Computed values

HISS predicts that a slab cut parallel to the (110) plane of MgMnRhPt (about 9 Å thick, with zinc in place of the outermost magnesium) has a vacuum work function of 4.53 eV. mBEEF gives an isolated sheet of vanadium(IV) sulfide (Cmce) (3-layer slab) (remark: doubtful) an EA of 5.95 eV.